Calculations on Cd2Mg2SeTe3 in R3m with PBEsol yield a bulk modulus of 40 GPa.
With PET-OMat-S (machine-learned potential), we obtain for CoAu$_2$In$_2$ in P3m1 a bulk modulus of 85 GPa.
With MACE-MPA-0 (machine-learned potential), we obtain for Ca$_3$Cu$_2$O$_5$ in Immm a bulk modulus of 118 GPa.
Calculations on La2LuAlO6 in R-3 with PBEsol yield a bulk modulus of 165 GPa.
With PBEsol, we obtain for AuCuGa$_2$O$_4$ in P$\bar{6}$m2 a bulk modulus of 172 GPa.
Calculations on YAu4Ag2 in I4/mmm with PET-MAD-S 1.6 (machine-learned potential) yield a bulk modulus of 109 GPa.
With PBEsol, we obtain for BeCdHgTe$_3$ in P3m1 a bulk modulus of 45 GPa.
With PBEsol, we obtain for AgCuCdSnSe$_4$ in I$\bar{4}$ a bulk modulus of 58 GPa.
With PBEsol, we obtain for RuZn$_6$ in Fm$\bar{3}$m a bulk modulus of 123 GPa.
With PET-OMat-S (machine-learned potential), we obtain for TiNbGaC in P-3m1 a bulk modulus of 155 GPa.
Calculations on Sc$_3$AlO in Cmmm with PBEsol yield a bulk modulus of 103 GPa.
Calculations on La$_2$Ni$_2$AlSi in P4mm with PBEsol yield a bulk modulus of 64 GPa.